ThPt3 (I4/mmm); DFT-r2SCAN; net magnetic moment μ 0.00 Bohr magnetons per atom